First-principles data

Q: What does r²SCAN molecular dynamics give for the recoil ejection of Hf from the surface of OH-covered amorphous HfO2 (6.7 nm⁻²) whose OH was then replaced by Br at 3.3 nm⁻² (kick along the outward normal to the Hf atom, which has 5 Hf-O and 2 Hf-Br bonds to the surface and lies 3.55 Å below the highest atom, 1.19 nm² cell at 0 K, one trajectory after a recoil of 22.43 eV, the departing fragment being the kicked atoms with any ligands that hung on them, less any that have broken away) (remark: may be off, as the trajectory didn't conserve energy well; a learned potential made the glass)?
A: The M_frag (atomic spheres) at 98.22 fs is 0.00 Bohr magnetons, the M_frag (atomic spheres) at 122.08 fs is 0.00 Bohr magnetons, the M_frag (atomic spheres) at 154.51 fs is 0.00 Bohr magnetons, the M_frag (atomic spheres) at 201.05 fs is 0.00 Bohr magnetons, the M_frag (atomic spheres) at 253.46 fs is 0.00 Bohr magnetons and the M_frag (atomic spheres) at 296.09 fs is 0.00 Bohr magnetons.